Calculated properties

monoclinic Cu$_{2}$CdSiSe$_{2}$S$_{2}$ (C2) | AMSET without the carriers' screening of phonons (r²SCAN's bands fitted to HSE06's, with spin-orbit coupling) | Fröhlich scattering fraction for holes in the impurity-free crystal at 600 K: 96 % | ratio of the maximum p-type power factor along the best axis to the worst-axis power factor at the same carrier concentration (AMSET, 600 K): 1.5 | peak thermoelectric power factor (PF) for holes along the most favorable axis calculated with AMSET at 600 K: 26.1 μW/(cm K²) | AMSET electrical conductivity at 600 K for a hole concentration of 10¹⁹ cm⁻³: 17 S/cm | AMSET carrier mobility at a p-type doping level of 10¹⁹ cm⁻³ and T = 600 K: 10 cm²/Vs
tetragonal Cu$_{2}$MgSiSe$_{4}$ (I-42m) | AMSET without the carriers' screening of phonons (r²SCAN's bands fitted to HSE06's, with spin-orbit coupling) | Fröhlich scattering fraction for holes in the impurity-free crystal at 600 K: 97 % | ratio of the maximum p-type power factor along the best axis to the worst-axis power factor at the same carrier concentration (AMSET, 600 K): 1.7 | peak thermoelectric power factor (PF) for holes along the most favorable axis calculated with AMSET at 600 K: 21.2 μW/(cm K²) | AMSET electrical conductivity at 600 K for a hole concentration of 10¹⁹ cm⁻³: 22 S/cm | AMSET carrier mobility at a p-type doping level of 10¹⁹ cm⁻³ and T = 600 K: 14 cm²/Vs
orthorhombic K$_{2}$PdSe$_{2}$ (Immm) | AMSET without the carriers' screening of phonons (r²SCAN's bands fitted to HSE06's, with spin-orbit coupling) | Fröhlich scattering fraction for holes in the impurity-free crystal at 600 K: 97 % | ratio of the maximum p-type power factor along the best axis to the worst-axis power factor at the same carrier concentration (AMSET, 600 K): 152.1 | peak thermoelectric power factor (PF) for holes along the most favorable axis calculated with AMSET at 600 K: 15.8 μW/(cm K²) | AMSET electrical conductivity at 600 K for a hole concentration of 10¹⁹ cm⁻³: 9 S/cm | AMSET carrier mobility at a p-type doping level of 10¹⁹ cm⁻³ and T = 600 K: 6 cm²/Vs
Zn2PN3 (Cmc21) | AMSET without the carriers' screening of phonons (r²SCAN's bands fitted to HSE06's, with spin-orbit coupling) | Fröhlich scattering fraction for holes in the impurity-free crystal at 600 K: 96 % | ratio of the maximum p-type power factor along the best axis to the worst-axis power factor at the same carrier concentration (AMSET, 600 K): 2.3 | peak thermoelectric power factor (PF) for holes along the most favorable axis calculated with AMSET at 600 K: 18.3 μW/(cm K²) | AMSET electrical conductivity at 600 K for a hole concentration of 10¹⁹ cm⁻³: 13 S/cm | AMSET carrier mobility at a p-type doping level of 10¹⁹ cm⁻³ and T = 600 K: 8 cm²/Vs
monoclinic Cu$_{2}$Ga$_{2}$Te$_{3}$S (C2) | AMSET without the carriers' screening of phonons (r²SCAN's bands fitted to HSE06's, with spin-orbit coupling) | Fröhlich scattering fraction for holes in the impurity-free crystal at 600 K: 92 % | ratio of the maximum p-type power factor along the best axis to the worst-axis power factor at the same carrier concentration (AMSET, 600 K): 1.2 | peak thermoelectric power factor (PF) for holes along the most favorable axis calculated with AMSET at 600 K: 27.7 μW/(cm K²) | AMSET electrical conductivity at 600 K for a hole concentration of 10¹⁹ cm⁻³: 65 S/cm | AMSET carrier mobility at a p-type doping level of 10¹⁹ cm⁻³ and T = 600 K: 41 cm²/Vs
tetragonal ZnGa$_{2}$GeN$_{4}$ (I-42m) | AMSET without the carriers' screening of phonons (r²SCAN's bands fitted to HSE06's, with spin-orbit coupling) | Fröhlich scattering fraction for holes in the impurity-free crystal at 600 K: 94 % | ratio of the maximum p-type power factor along the best axis to the worst-axis power factor at the same carrier concentration (AMSET, 600 K): 1.0 | peak thermoelectric power factor (PF) for holes along the most favorable axis calculated with AMSET at 600 K: 18.0 μW/(cm K²) | AMSET electrical conductivity at 600 K for a hole concentration of 10¹⁹ cm⁻³: 15 S/cm | AMSET carrier mobility at a p-type doping level of 10¹⁹ cm⁻³ and T = 600 K: 10 cm²/Vs
hexagonal Sr$_{3}$Co(CN)$_{3}$ (P6$_{3}$/m) | AMSET without the carriers' screening of phonons (r²SCAN's bands fitted to HSE06's, with spin-orbit coupling) | Fröhlich scattering fraction for holes in the impurity-free crystal at 600 K: 88 % | ratio of the maximum p-type power factor along the best axis to the worst-axis power factor at the same carrier concentration (AMSET, 600 K): 1.2 | peak thermoelectric power factor (PF) for holes along the most favorable axis calculated with AMSET at 600 K: 2.7 μW/(cm K²) | AMSET electrical conductivity at 600 K for a hole concentration of 10¹⁹ cm⁻³: 1 S/cm | AMSET carrier mobility at a p-type doping level of 10¹⁹ cm⁻³ and T = 600 K: 0.0 cm²/Vs
rhombohedral CdAlBiTe (R3m) | AMSET without the carriers' screening of phonons (r²SCAN's bands fitted to HSE06's, with spin-orbit coupling) | Fröhlich scattering fraction for holes in the impurity-free crystal at 600 K: 91 % | ratio of the maximum p-type power factor along the best axis to the worst-axis power factor at the same carrier concentration (AMSET, 600 K): 2.0 | peak thermoelectric power factor (PF) for holes along the most favorable axis calculated with AMSET at 600 K: 14.8 μW/(cm K²) | AMSET electrical conductivity at 600 K for a hole concentration of 10¹⁹ cm⁻³: 245 S/cm | AMSET carrier mobility at a p-type doping level of 10¹⁹ cm⁻³ and T = 600 K: 153 cm²/Vs
tetragonal Sr$_{4}$BiAsO (I4mm) | AMSET without the carriers' screening of phonons (r²SCAN's bands fitted to HSE06's, with spin-orbit coupling) | Fröhlich scattering fraction for holes in the impurity-free crystal at 600 K: 97 % | ratio of the maximum p-type power factor along the best axis to the worst-axis power factor at the same carrier concentration (AMSET, 600 K): 26.9 | peak thermoelectric power factor (PF) for holes along the most favorable axis calculated with AMSET at 600 K: 5.8 μW/(cm K²) | AMSET electrical conductivity at 600 K for a hole concentration of 10¹⁹ cm⁻³: 26 S/cm | AMSET carrier mobility at a p-type doping level of 10¹⁹ cm⁻³ and T = 600 K: 16 cm²/Vs
Bi2Si3O9 (P63/m) | AMSET without the carriers' screening of phonons (r²SCAN's bands fitted to HSE06's, with spin-orbit coupling) | Fröhlich scattering fraction for holes in the impurity-free crystal at 600 K: 98 % | ratio of the maximum p-type power factor along the best axis to the worst-axis power factor at the same carrier concentration (AMSET, 600 K): 4.4 | peak thermoelectric power factor (PF) for holes along the most favorable axis calculated with AMSET at 600 K: 3.9 μW/(cm K²) | AMSET electrical conductivity at 600 K for a hole concentration of 10¹⁹ cm⁻³: 2 S/cm | AMSET carrier mobility at a p-type doping level of 10¹⁹ cm⁻³ and T = 600 K: 1 cm²/Vs
tetragonal Ga$_{2}$SiSe (I-42d) | AMSET without the carriers' screening of phonons (r²SCAN's bands fitted to HSE06's, with spin-orbit coupling) | Fröhlich scattering fraction for holes in the impurity-free crystal at 600 K: 88 % | ratio of the maximum p-type power factor along the best axis to the worst-axis power factor at the same carrier concentration (AMSET, 600 K): 1.0 | peak thermoelectric power factor (PF) for holes along the most favorable axis calculated with AMSET at 600 K: 47.8 μW/(cm K²) | AMSET electrical conductivity at 600 K for a hole concentration of 10¹⁹ cm⁻³: 53 S/cm | AMSET carrier mobility at a p-type doping level of 10¹⁹ cm⁻³ and T = 600 K: 33 cm²/Vs
AgCdInS3 (Cm) | AMSET without the carriers' screening of phonons (r²SCAN's bands fitted to HSE06's, with spin-orbit coupling) | Fröhlich scattering fraction for holes in the impurity-free crystal at 600 K: 84 % | ratio of the maximum p-type power factor along the best axis to the worst-axis power factor at the same carrier concentration (AMSET, 600 K): 100.4 | peak thermoelectric power factor (PF) for holes along the most favorable axis calculated with AMSET at 600 K: 17.8 μW/(cm K²) | AMSET electrical conductivity at 600 K for a hole concentration of 10¹⁹ cm⁻³: 11 S/cm | AMSET carrier mobility at a p-type doping level of 10¹⁹ cm⁻³ and T = 600 K: 7 cm²/Vs
tetragonal Mg$_{4}$Te$_{3}$Se (P-4m2) | AMSET without the carriers' screening of phonons (r²SCAN's bands fitted to HSE06's, with spin-orbit coupling) | Fröhlich scattering fraction for holes in the impurity-free crystal at 600 K: 90 % | ratio of the maximum p-type power factor along the best axis to the worst-axis power factor at the same carrier concentration (AMSET, 600 K): 6.2 | peak thermoelectric power factor (PF) for holes along the most favorable axis calculated with AMSET at 600 K: 9.1 μW/(cm K²) | AMSET electrical conductivity at 600 K for a hole concentration of 10¹⁹ cm⁻³: 7 S/cm | AMSET carrier mobility at a p-type doping level of 10¹⁹ cm⁻³ and T = 600 K: 5 cm²/Vs
tetragonal CuCd$_{2}$GaTe$_{4}$ (I-42m) | AMSET without the carriers' screening of phonons (r²SCAN's bands fitted to HSE06's, with spin-orbit coupling) | Fröhlich scattering fraction for holes in the impurity-free crystal at 600 K: 93 % | ratio of the maximum p-type power factor along the best axis to the worst-axis power factor at the same carrier concentration (AMSET, 600 K): 1.0 | peak thermoelectric power factor (PF) for holes along the most favorable axis calculated with AMSET at 600 K: 17.8 μW/(cm K²) | AMSET electrical conductivity at 600 K for a hole concentration of 10¹⁹ cm⁻³: 57 S/cm | AMSET carrier mobility at a p-type doping level of 10¹⁹ cm⁻³ and T = 600 K: 35 cm²/Vs
Bi2SnSe4 (R-3m) | AMSET without the carriers' screening of phonons (r²SCAN's bands fitted to HSE06's, with spin-orbit coupling) | Fröhlich scattering fraction for holes in the impurity-free crystal at 600 K: 88 % | ratio of the maximum p-type power factor along the best axis to the worst-axis power factor at the same carrier concentration (AMSET, 600 K): 1.2 | peak thermoelectric power factor (PF) for holes along the most favorable axis calculated with AMSET at 600 K: 32.1 μW/(cm K²) | AMSET electrical conductivity at 600 K for a hole concentration of 10¹⁹ cm⁻³: 110 S/cm | AMSET carrier mobility at a p-type doping level of 10¹⁹ cm⁻³ and T = 600 K: 45 cm²/Vs
CuPt-ordered InGaP$_{2}$ (R3m) | AMSET without the carriers' screening of phonons (r²SCAN's bands fitted to HSE06's, with spin-orbit coupling) | Fröhlich scattering fraction for holes in the impurity-free crystal at 600 K: 89 % | ratio of the maximum p-type power factor along the best axis to the worst-axis power factor at the same carrier concentration (AMSET, 600 K): 1.5 | peak thermoelectric power factor (PF) for holes along the most favorable axis calculated with AMSET at 600 K: 32.1 μW/(cm K²) | AMSET electrical conductivity at 600 K for a hole concentration of 10¹⁹ cm⁻³: 76 S/cm | AMSET carrier mobility at a p-type doping level of 10¹⁹ cm⁻³ and T = 600 K: 47 cm²/Vs
tetragonal CdBeSe$_{2}$ (I-42d) | AMSET without the carriers' screening of phonons (r²SCAN's bands fitted to HSE06's, with spin-orbit coupling) | Fröhlich scattering fraction for holes in the impurity-free crystal at 600 K: 97 % | ratio of the maximum p-type power factor along the best axis to the worst-axis power factor at the same carrier concentration (AMSET, 600 K): 1.0 | peak thermoelectric power factor (PF) for holes along the most favorable axis calculated with AMSET at 600 K: 9.4 μW/(cm K²) | AMSET electrical conductivity at 600 K for a hole concentration of 10¹⁹ cm⁻³: 16 S/cm | AMSET carrier mobility at a p-type doping level of 10¹⁹ cm⁻³ and T = 600 K: 10 cm²/Vs
monoclinic SrCa(O$_{2}$)$_{2}$ (C2) | AMSET without the carriers' screening of phonons (r²SCAN's bands fitted to HSE06's, with spin-orbit coupling) | Fröhlich scattering fraction for holes in the impurity-free crystal at 600 K: 97 % | ratio of the maximum p-type power factor along the best axis to the worst-axis power factor at the same carrier concentration (AMSET, 600 K): 2.6 | peak thermoelectric power factor (PF) for holes along the most favorable axis calculated with AMSET at 600 K: 2.2 μW/(cm K²) | AMSET electrical conductivity at 600 K for a hole concentration of 10¹⁹ cm⁻³: 1 S/cm | AMSET carrier mobility at a p-type doping level of 10¹⁹ cm⁻³ and T = 600 K: 1 cm²/Vs
rhombohedral LuBiTe$_{3}$ (R3m) | AMSET without the carriers' screening of phonons (r²SCAN's bands fitted to HSE06's, with spin-orbit coupling) | Fröhlich scattering fraction for holes in the impurity-free crystal at 600 K: 93 % | ratio of the maximum p-type power factor along the best axis to the worst-axis power factor at the same carrier concentration (AMSET, 600 K): 2.9 | peak thermoelectric power factor (PF) for holes along the most favorable axis calculated with AMSET at 600 K: 12.9 μW/(cm K²) | AMSET electrical conductivity at 600 K for a hole concentration of 10¹⁹ cm⁻³: 91 S/cm | AMSET carrier mobility at a p-type doping level of 10¹⁹ cm⁻³ and T = 600 K: 43 cm²/Vs
orthorhombic Zn$_{4}$TeS$_{3}$ (Pmn2$_{1}$) | AMSET without the carriers' screening of phonons (r²SCAN's bands fitted to HSE06's, with spin-orbit coupling) | Fröhlich scattering fraction for holes in the impurity-free crystal at 600 K: 95 % | ratio of the maximum p-type power factor along the best axis to the worst-axis power factor at the same carrier concentration (AMSET, 600 K): 2.0 | peak thermoelectric power factor (PF) for holes along the most favorable axis calculated with AMSET at 600 K: 8.2 μW/(cm K²) | AMSET electrical conductivity at 600 K for a hole concentration of 10¹⁹ cm⁻³: 13 S/cm | AMSET carrier mobility at a p-type doping level of 10¹⁹ cm⁻³ and T = 600 K: 8 cm²/Vs
orthorhombic CaCd$_{2}$S$_{3}$ (Imm2) | AMSET without the carriers' screening of phonons (r²SCAN's bands fitted to HSE06's, with spin-orbit coupling) | Fröhlich scattering fraction for holes in the impurity-free crystal at 600 K: 87 % | ratio of the maximum p-type power factor along the best axis to the worst-axis power factor at the same carrier concentration (AMSET, 600 K): 2.7 | peak thermoelectric power factor (PF) for holes along the most favorable axis calculated with AMSET at 600 K: 10.2 μW/(cm K²) | AMSET electrical conductivity at 600 K for a hole concentration of 10¹⁹ cm⁻³: 3 S/cm | AMSET carrier mobility at a p-type doping level of 10¹⁹ cm⁻³ and T = 600 K: 2 cm²/Vs
cubic CaPo (Fm-3m) | AMSET without the carriers' screening of phonons (r²SCAN's bands fitted to HSE06's, with spin-orbit coupling) | Fröhlich scattering fraction for holes in the impurity-free crystal at 600 K: 97 % | ratio of the maximum p-type power factor along the best axis to the worst-axis power factor at the same carrier concentration (AMSET, 600 K): 1.0 | peak thermoelectric power factor (PF) for holes along the most favorable axis calculated with AMSET at 600 K: 6.1 μW/(cm K²) | AMSET electrical conductivity at 600 K for a hole concentration of 10¹⁹ cm⁻³: 39 S/cm | AMSET carrier mobility at a p-type doping level of 10¹⁹ cm⁻³ and T = 600 K: 25 cm²/Vs
CsGaS$_{2}$-mC16 (C2/c) | AMSET without the carriers' screening of phonons (r²SCAN's bands fitted to HSE06's, with spin-orbit coupling) | Fröhlich scattering fraction for holes in the impurity-free crystal at 600 K: 97 % | ratio of the maximum p-type power factor along the best axis to the worst-axis power factor at the same carrier concentration (AMSET, 600 K): 1.1 | peak thermoelectric power factor (PF) for holes along the most favorable axis calculated with AMSET at 600 K: 2.0 μW/(cm K²) | AMSET electrical conductivity at 600 K for a hole concentration of 10¹⁹ cm⁻³: 1 S/cm | AMSET carrier mobility at a p-type doping level of 10¹⁹ cm⁻³ and T = 600 K: 0.0 cm²/Vs
BiRhO3 (Pnma) | AMSET without the carriers' screening of phonons (r²SCAN's bands fitted to HSE06's, with spin-orbit coupling) | Fröhlich scattering fraction for holes in the impurity-free crystal at 600 K: 97 % | ratio of the maximum p-type power factor along the best axis to the worst-axis power factor at the same carrier concentration (AMSET, 600 K): 1.5 | peak thermoelectric power factor (PF) for holes along the most favorable axis calculated with AMSET at 600 K: 10.0 μW/(cm K²) | AMSET electrical conductivity at 600 K for a hole concentration of 10¹⁹ cm⁻³: 3 S/cm | AMSET carrier mobility at a p-type doping level of 10¹⁹ cm⁻³ and T = 600 K: 2 cm²/Vs
tetragonal KPb (I4$_{1}$/acd) | AMSET without the carriers' screening of phonons (r²SCAN's bands fitted to HSE06's, with spin-orbit coupling) | Fröhlich scattering fraction for holes in the impurity-free crystal at 600 K: 97 % | ratio of the maximum p-type power factor along the best axis to the worst-axis power factor at the same carrier concentration (AMSET, 600 K): 1.5 | peak thermoelectric power factor (PF) for holes along the most favorable axis calculated with AMSET at 600 K: 3.1 μW/(cm K²) | AMSET electrical conductivity at 600 K for a hole concentration of 10¹⁹ cm⁻³: 7 S/cm | AMSET carrier mobility at a p-type doping level of 10¹⁹ cm⁻³ and T = 600 K: 5 cm²/Vs
wurtzite CdS | AMSET without the carriers' screening of phonons (r²SCAN's bands fitted to HSE06's, with spin-orbit coupling) | Fröhlich scattering fraction for holes in the impurity-free crystal at 600 K: 94 % | ratio of the maximum p-type power factor along the best axis to the worst-axis power factor at the same carrier concentration (AMSET, 600 K): 1.1 | peak thermoelectric power factor (PF) for holes along the most favorable axis calculated with AMSET at 600 K: 13.2 μW/(cm K²) | AMSET electrical conductivity at 600 K for a hole concentration of 10¹⁹ cm⁻³: 8 S/cm | AMSET carrier mobility at a p-type doping level of 10¹⁹ cm⁻³ and T = 600 K: 5 cm²/Vs
chalcopyrite MgSnAs$_{2}$ | AMSET without the carriers' screening of phonons (r²SCAN's bands fitted to HSE06's, with spin-orbit coupling) | Fröhlich scattering fraction for holes in the impurity-free crystal at 600 K: 91 % | ratio of the maximum p-type power factor along the best axis to the worst-axis power factor at the same carrier concentration (AMSET, 600 K): 1.0 | peak thermoelectric power factor (PF) for holes along the most favorable axis calculated with AMSET at 600 K: 23.6 μW/(cm K²) | AMSET electrical conductivity at 600 K for a hole concentration of 10¹⁹ cm⁻³: 51 S/cm | AMSET carrier mobility at a p-type doping level of 10¹⁹ cm⁻³ and T = 600 K: 32 cm²/Vs
orthorhombic KAs (P2$_{1}$2$_{1}$2$_{1}$) | AMSET without the carriers' screening of phonons (r²SCAN's bands fitted to HSE06's, with spin-orbit coupling) | Fröhlich scattering fraction for holes in the impurity-free crystal at 600 K: 97 % | ratio of the maximum p-type power factor along the best axis to the worst-axis power factor at the same carrier concentration (AMSET, 600 K): 33.8 | peak thermoelectric power factor (PF) for holes along the most favorable axis calculated with AMSET at 600 K: 7.7 μW/(cm K²) | AMSET electrical conductivity at 600 K for a hole concentration of 10¹⁹ cm⁻³: 4 S/cm | AMSET carrier mobility at a p-type doping level of 10¹⁹ cm⁻³ and T = 600 K: 3 cm²/Vs
orthorhombic Sc$_{2}$TeS$_{2}$ (Immm) | AMSET without the carriers' screening of phonons (r²SCAN's bands fitted to HSE06's, with spin-orbit coupling) | Fröhlich scattering fraction for holes in the impurity-free crystal at 600 K: 97 % | ratio of the maximum p-type power factor along the best axis to the worst-axis power factor at the same carrier concentration (AMSET, 600 K): 13.7 | peak thermoelectric power factor (PF) for holes along the most favorable axis calculated with AMSET at 600 K: 11.6 μW/(cm K²) | AMSET electrical conductivity at 600 K for a hole concentration of 10¹⁹ cm⁻³: 64 S/cm | AMSET carrier mobility at a p-type doping level of 10¹⁹ cm⁻³ and T = 600 K: 40 cm²/Vs
monoclinic Zn$_{3}$Te$_{2}$Se (Cc) | AMSET without the carriers' screening of phonons (r²SCAN's bands fitted to HSE06's, with spin-orbit coupling) | Fröhlich scattering fraction for holes in the impurity-free crystal at 600 K: 96 % | ratio of the maximum p-type power factor along the best axis to the worst-axis power factor at the same carrier concentration (AMSET, 600 K): 1.3 | peak thermoelectric power factor (PF) for holes along the most favorable axis calculated with AMSET at 600 K: 14.9 μW/(cm K²) | AMSET electrical conductivity at 600 K for a hole concentration of 10¹⁹ cm⁻³: 36 S/cm | AMSET carrier mobility at a p-type doping level of 10¹⁹ cm⁻³ and T = 600 K: 23 cm²/Vs
CuBe2GaTe4 (I-42m) | AMSET without the carriers' screening of phonons (r²SCAN's bands fitted to HSE06's, with spin-orbit coupling) | Fröhlich scattering fraction for holes in the impurity-free crystal at 600 K: 94 % | ratio of the maximum p-type power factor along the best axis to the worst-axis power factor at the same carrier concentration (AMSET, 600 K): 1.0 | peak thermoelectric power factor (PF) for holes along the most favorable axis calculated with AMSET at 600 K: 20.8 μW/(cm K²) | AMSET electrical conductivity at 600 K for a hole concentration of 10¹⁹ cm⁻³: 95 S/cm | AMSET carrier mobility at a p-type doping level of 10¹⁹ cm⁻³ and T = 600 K: 59 cm²/Vs
monoclinic AgGaSeS (Cc) | AMSET without the carriers' screening of phonons (r²SCAN's bands fitted to HSE06's, with spin-orbit coupling) | Fröhlich scattering fraction for holes in the impurity-free crystal at 600 K: 92 % | ratio of the maximum p-type power factor along the best axis to the worst-axis power factor at the same carrier concentration (AMSET, 600 K): 1.9 | peak thermoelectric power factor (PF) for holes along the most favorable axis calculated with AMSET at 600 K: 9.5 μW/(cm K²) | AMSET electrical conductivity at 600 K for a hole concentration of 10¹⁹ cm⁻³: 14 S/cm | AMSET carrier mobility at a p-type doping level of 10¹⁹ cm⁻³ and T = 600 K: 9 cm²/Vs